First-principles data

According to r2SCAN + T-matrix and Boltzmann transport, Ag replacing Ga (AgGa) in IGZO (R3m, no. 160) (ordered structure, neutral defect, directionally averaged) (remark: this method missed its lab check; the real, disordered material conducts heat much less well) has a lattice thermal conductivity κL (300 K, 1e17 defects/cm³) of 24.0 W/m·K, a lattice component of the thermal conductivity at 300 K with 1 × 10¹⁸ defects per cm³ of 23.9 W/m·K, a phonon contribution to the thermal conductivity at 300 K with 1 × 10¹⁹ defects per cm³ of 23.0 W/m·K, a κph (T = 300 K, N_def = 1 × 10²⁰ cm⁻³) of 19.0 W/m·K and a phononic thermal conductivity at 300 K with 1 × 10²¹ defects per cubic centimetre of 11.6 W/m·K.
According to PBEsol (partly with r2SCAN force constants) + T-matrix and Boltzmann transport, Cu on Si's site in 4H-SiC (P63mc) (4H polytype, hexagonal (h) Si site, charge -2, 1 unpaired electron, no free-carrier scattering, averaged over directions) (remark: the same calculation in r2SCAN missed its lab check on dopants that give free carriers; the defect's scattering is probably a little low; leaves out scattering by the defect's spin or reorientation; rough, as it's largely extrapolated to long waves; rough, as its electronic state depends on the k-points; sensitive to a small gap between the defect's levels) has a phononic thermal conductivity at 300 K with 1 × 10²¹ defects per cubic centimetre of 50.3 W/m·K.